DFT results

Compound, System, Theory, Remark, Result
polar o-HfO2 with 12.5% of the cations replaced by Ce, "(001) film, -2% biaxial strain, one Hf28Ce4O64 SQS", r2SCAN, not checked against measurements, lattice constant a 5.183 Å; lattice parameter b 4.983 Å; unit-cell dimension along the c axis 5.191 Å
perovskite PbTiO3, "(111) film at 0% biaxial strain, space group Cm, pseudocubic axes a ≤ b ≤ c", LDA, not checked against measurements, "a 3.891 Å; b 3.891 Å; length of lattice vector c 3.978 Å; V per formula unit 60.22 Å3; average cation–anion–cation bond angle between linked octahedra 169.5 degrees; largest deviation of α, β or γ from 90° 0.9 degrees"
zinc blende ZnO with Se on 4.17% of the anion sites, "relaxed lattice, Zn48O46Se2 simulation cell", PBEsol, not checked against measurements, lattice constant a 4.589 Å
B1-phase AlN with Be occupying 4.17% and Sn occupying 4.17% of cation sites, "fully relaxed Al44Be2Sn2N48 supercell, one special quasi-random structure", r2SCAN, not checked against measurements, lattice constant a 4.066 Å
perovskite (SrZrO3)_8 cell with Zr occupying 1 of the Sr positions and 1 more left vacant, "most favourable arrangement found, vanishing stress tensor, Pmm2, pseudocubic setting with a ≤ b ≤ c", PBEsol, not checked against measurements, a 4.025 Å; b 4.066 Å; length of lattice vector c 4.093 Å; V per formula unit 66.98 Å3; average cation–anion–cation bond angle between linked octahedra 152.3 degrees
"CaTiO3 perovskite, 1 Ca replaced by K and 1 Ti replaced by Ta, 8 formula units", "one SQS supercell relaxed to zero stress, P1 symmetry, pseudocubic a ≤ b ≤ c", LDA, not checked against measurements, a 3.786 Å; b 3.791 Å; length of lattice vector c 3.800 Å; V per formula unit 54.54 Å3
"(Sr, Si) co-doped layered hexagonal GaN with 8.33% Sr and 8.33% Si on the cation sites, layers held flat", "fully relaxed Ga40Sr4Si4N48 supercell, one special quasi-random structure", r2SCAN+rVV10, not checked against measurements, lattice constant a 3.385 Å; unit-cell dimension along the c axis 4.640 Å
periodic (101) heterostructure of rutile-structured TiO2 and SnO2, "m = 3 and n = 1 cation layers, stress σ = 0, SG P21/c, parent rutile basis", LDA, not checked against measurements; the rutile cell can't hold a distortion that may lower it, a 4.591 Å; b 4.605 Å; length of lattice vector c 2.999 Å; V per formula unit 31.71 Å3
polar orthorhombic (Pca21) ZrO2 with Mg on 6.25% of the cation sites and W on 6.25% of the cation sites, "stress-free, one quasi-random Zr28Mg2W2O64 cell", HSE06, not checked against measurements, lattice constant a 5.267 Å; lattice parameter b 5.033 Å; unit-cell dimension along the c axis 5.070 Å
"(Mg, Hf) co-doped layered hexagonal AlN with 8.33% Mg and 8.33% Hf on the cation sites, layers held flat", "epitaxial constraint: wurtzite-phase (0001), biaxial strain -2%, single quasirandom configuration, Al40Mg4Hf4N48", LDA, not checked against measurements, lattice constant a 3.092 Å; unit-cell dimension along the c axis 4.526 Å
a (101) superlattice of rutile TiO2 and GeO2, "2 and 2 cation planes in turn, stress-free, space group P21/c, the ideal rutile cell's axes", LDA, not checked against measurements, "a 4.463 Å; b 4.458 Å; length of lattice vector c 2.909 Å; V per formula unit 28.95 Å3; largest deviation of α, β or γ from 90° 0.2 degrees"
zinc blende GaN co-doped with 25% Be and 25% Ge on the cation sites, "fully relaxed Ga24Be12Ge12N48 supercell, one special quasi-random structure", r2SCAN+rVV10, not checked against measurements, lattice constant a 4.350 Å
zinc blende AlN with B on 4.17% of the cation sites and Gd on 4.17% of the cation sites, "stress-free, one quasi-random Al44B2Gd2N48 cell", LDA, not checked against measurements, lattice constant a 4.350 Å
rutile TiO2 with 1 S for O in 16 formula units, "stress-free, space group Fmm2, the ideal rutile cell's axes a ≤ b", PBEsol, not checked against measurements; the rutile cell can't hold a distortion that may lower it, "a 4.649 Å; b 4.649 Å; length of lattice vector c 2.952 Å; V per formula unit 31.90 Å3; largest deviation of α, β or γ from 90° 1.9 degrees"
perovskite BaZrO3 with 1 Ce for Zr in 8 formula units, "stress-free, space group R-3, pseudocubic axes a ≤ b ≤ c", r2SCAN+rVV10, not checked against measurements, "a 4.219 Å; b 4.219 Å; length of lattice vector c 4.219 Å; V per formula unit 75.08 Å3; average cation–anion–cation bond angle between linked octahedra 169.6 degrees; largest deviation of α, β or γ from 90° 0.1 degrees"
perovskite BaTiO3 with 1 Bi for Ba and 1 Li for Ba in 8 formula units, "lowest arrangement found, stress-free, space group P4mm, pseudocubic axes a ≤ b ≤ c", PBEsol, not checked against measurements, a 3.924 Å; b 3.924 Å; length of lattice vector c 4.108 Å; V per formula unit 63.26 Å3; average cation–anion–cation bond angle between linked octahedra 170.4 degrees